{"formula": "a free-standing (001) film of 6 cation layers cut from monoclinic (P21/c) HfO2", "case": "2×1 cell, bare, doped with 2 Al for Hf and 1 O vacancy per 53 Å² cell, dopants in the outermost cation layer", "xc": "r2SCAN+rVV10", "remark": "this method missed its lab check", "E(Al in the given layer) − E(Al at the film center) [eV per Al]": -1.285}